compound & case & theory & remark & ΔRA relative to the clean boundary [fΩ m²] & areal resistance [fΩ m²] & mean electron reflection probability [%] & Landauer conductance per unit cross-sectional area [×10¹⁵ S/m²] \\
\hline
S-decorated Σ9 (221)[1-10] symmetric tilt grain boundary in fcc Cu & substituted for Cu, areal solute concentration 5.21 atoms/nm² & LAK + Landauer transport & the same calculation in r2SCAN missed its lab check on pure metals' clean boundaries & 0.563 & 0.817 & 48.1 & 0.5896 \\
C at the Σ3 (111) symmetric tilt boundary about [1-10] in bcc Mo & interstitial solute, 5.82×10¹⁴ atoms/cm² & LAK + Landauer transport & the same calculation in r2SCAN missed its lab check on pure metals' clean boundaries; may not be converged & 0.394 & 1.20 & 58.2 & 0.4851 \\